DFT results

When an O atom (bonded to S, and to Al and Ni of the surface) of intact adsorbed SO2 on clean NiAl(110) (at a coverage of 1.08/nm²) is calculated with r²SCAN ΔSCF on r²SCAN+rVV10 geometries (remark: not checked against measurements), the chemical shift of the oxygen 1s binding energy relative to oxygen bonded to sulfur in SO2 vapour, corrected by adding the work function of the adsorbate-free surface is -4.13 eV, the initial-state O 1s chemical shift referenced to S-bonded O in the free SO2 molecule, after adding the surface's pre-adsorption work function is -0.36 eV and the final-state contribution to the O 1s core-level shift relative to O bonded to S in gas-phase SO2, with the work function of the adsorbate-free surface added is -3.77 eV.
When the gas-phase dissociative ionization e⁻ + Ru(PhEt)(cod) → Ru(cod) + PhEt⁺ + 2 e⁻ (PhEt: ethylbenzene, cod: 1,5-cyclooctadiene) is calculated with B2GP-PLYP-D3(BJ)//ωB97X-D3(BJ) (remark: not checked against measurements), the thermodynamic energy threshold E_thr at 0 K is 11.64 eV.
When a Rh dopant on a Ga site in IGZO (No. 10) (Ga and Zn ordered in rows, charge +1, spin 1/2, about Cs symmetry, nucleus: Ga with 5 O at 1.85 to 2.19 Å, 3.4 Å from the atom with the most spin, mean of 2 alike) is calculated with DD-PBE0 on HSE06 geometries, the ⁶⁹Ga nuclear quadrupole coupling eQV_zz/h is -13.3 MHz and the local spin population from Voronoi analysis is 0.010 electrons.
We ran r²SCAN+rVV10 on the reaction O-[C3H9Si]* + Ru(EtCp)(dmpd) → O-Ru(EtCp)* + [C3H9Si]dmpd (Ru(EtCp)(dmpd) = (2,4-dimethylpentadienyl)(ethylcyclopentadienyl)ruthenium) at a full inhibitor layer of (dimethylamino)trimethylsilane (bound by SiMe3(NMe2) + H* → SiC3H9* + C2H7N; 2.8 per nm²), less one molecule per cell, on OH-terminated amorphous SiO2 (4.1 OH nm⁻²) (1.45 nm² supercell) (remark: not checked against measurements; one patch of a glass that a learned potential made; the slab has a lower form) and found that its reaction energy from the separated reactants to the adsorbed products is 1.84 eV.
When F interstitial in 10:1:1 (In:Ga:Zn) amorphous In-Ga-Zn oxide (site where it relaxes to a fluoride ion in the -1 charge state, d(F–In) = 2.16, 2.33, 2.52 Å, E_F = E_C, μ_F = ½E(F2)) is calculated with HSE06 (relaxed in HSE06) (remark: a learned potential made the glass; not checked against measurements; one site in one model), the formation energy at charge -1 is -2.89 eV.
We ran transition-state theory on r²SCAN+rVV10 on the reaction [C6H17N2Si]* + MoO2Cl2 → Cl* + [C6H17N2Si]MoO2Cl* at a full inhibitor layer of bis(dimethylamino)dimethylsilane (bound by SiMe2(NMe2)2 → SiC6H17N2* + ½ H2; 1.9 per nm²) on clean Ru(0001) (at a gas pressure of 10 Pa, in a 1.57 nm² simulation cell) (remark: not checked against measurements; from a constrained structure, not a true saddle; the adsorbed precursor is ionized, so this holds only at about one per cell; with estimated vibrations) and found that its log10(A / s⁻¹) for the reaction from the adsorbed state at 400 °C is 12.3 and its log10 of the rate constant from the adsorbed state in s⁻¹ at 400 °C is 5.5.
We ran r²SCAN+rVV10 on Ta adatom on a free-standing h-BN monolayer with a 21.8° 5-7 grain boundary with B-B bonds (TS for passing through the sheet) and found that its energy required to deform the sheet is 7.62 eV.
We ran DD-r²SCAN on a P dopant on an Al site in corundum (aluminum oxide) (N↑ − N↓ equivalent to 1 μB at q = -1 and 0 μB at q = -2) (remark: such barriers missed their lab check, and real ones can be far lower) and found that its classical barrier for electron capture at charge state -1 (configuration-coordinate diagram) is 0.26 eV and its Marcus barrier for electron capture in charge state -1 is 0.09 eV.